First-principles data

[r2SCAN on HSE06 geometries] 4H-SiC, carbon-titanium pair (C_{i}–Ti_{Si}), 4H polytype, charge +1, spin 1/2, on the quasi-cubic site of Si, about Cs symmetry, nucleus: Ti with 6 C at 1.98 to 2.59 Å, part of the defect, 2.31 Å from the atom with the most spin (remark: transition-metal guests' couplings missed their lab check; this charge is never the stable one; the orbital term is left out, and may be large; in a test radical the isotropic part was over 25% off the all-electron value): axial component of the ⁴⁷Ti hyperfine tensor, (A∥ − a_iso)/2 = 4.10 MHz